When Ga2SiSe (I-42d) is calculated with r²SCAN+rVV10, the volume is 23 Å³/atom.
When the (10-12) face of Zr5Sb3Se (P6_3/mcm) is calculated with DFT-r2SCAN, the work function is 3.6 eV.
When Mg15Hf48CrN16 (Fmm2) is calculated with DFT-r2SCAN, the density is 10.81 g/cm³, the energy above competing phases is 101 meV/atom, the cohesive energy is 5.88 eV/atom and the states at Fermi level is 0.52 per eV per atom.
When LiSnTe2 (R-3m) is calculated with r²SCAN+rVV10, the density is 5.83 g/cm³, the energy above competing phases is 18 meV/atom, the cohesive energy is 3.09 eV/atom and the states at Fermi level is 0.29 per eV per atom.
When the (001) face of cotunnite (lead chloride) (Pnma) is calculated with r²SCAN+rVV10, the semilocal electron affinity is 2.73 eV and the semilocal ionisation energy is 6.99 eV.
We ran vdW-DF3-opt2 on CaBi2Se4 (R-3m) and found that its volume is 28 Å³/atom.
We ran DFT-r2SCAN on Al2CS (R-3m) and found that its density is 2.57 g/cm³, its energy above competing phases is -31 meV/atom and its cohesive energy is 5.17 eV/atom.
When the (211) face of B2 iron rhodium is calculated with DFT-r2SCAN, the surface energy is 2.3 J/m2.
We ran DFT-r2SCAN on TiTa2Nb2 (I4/mmm) and found that its bulk modulus is 158 GPa.
We ran DFT-r2SCAN on Ba2ScPt7As3 (I-4m2) and found that its volume is 20 Å³/atom.
When a dilute Si solute in Hf5CN4 (R-3m) is calculated with DFT-r2SCAN, the heat of solution of Si is 2.20 eV, the heat of solution of Si at saturation is 2.75 eV and the change of volume by one atom of Si is 13.6 Å³.
We ran DFT-r2SCAN on Ta3MnRu4 (P4/mmm) and found that its mean energy of a set of vacancies is 1.20 eV.
We ran DFT-r2SCAN on Co16CuSi15 (Fm-3m) and found that its shear modulus is 87 GPa and its Young's modulus is 232 GPa.
When Li2CaPt3 (P6/mmm) is calculated with DFT-r2SCAN, the shear modulus is 47 GPa and the Young's modulus is 123 GPa.
We ran DFT-r2SCAN on Sr3(BO3)P (P63/mmc) (gap: HSE06, wavelength: 589, thickness: 500) and found that its calculated Kane energy of the transition across the least direct gap is 0.02 eV.
When a H interstitial in zincblende indium antimonide is calculated with a hydrogen-like model (on r²SCAN's band mass) (remark: a hydrogen-like estimate), the defect's donor level, below the conduction-band bottom is 0.00 eV and the defect's deepest level, from the nearer band edge is 0.00 eV.
When the (01-18) face of ZrTi2C2 (R-3m) is calculated with DFT-r2SCAN, the work function is 3.5 eV.
When ordered MgSe0.2S0.8 (R-3m) is calculated with DFT-r2SCAN, the net moment is 0.0 μB/atom.
We ran DFT-r2SCAN on the (10-2) face of raspite-type lead tungstate (remark: perhaps lowered by a distortion) and found that its surface energy is 0.5 J/m2.
We ran DFT-HSE06 on Cu16Cd7GeSi8S32 (Cm) and found that its volume is 20 Å³/atom.
We ran DFT-r2SCAN on a neutral vacant Pd site in La2Pd3Ga2 (Cmcm) and found that its change of the net moment by a vacancy is 0.00 μB.
We ran DFT-r2SCAN on B-type dysprosium oxide (remark: 4f moments left out) and found that its net moment is 0.0 μB/atom.
We ran r²SCAN+rVV10 on La8P4Se3 (C2/m) and found that its bulk modulus is 69 GPa.
We ran DFT-r2SCAN on LiTi2O4 (C2/m) and found that its calculated least direct gap is 0.28 eV.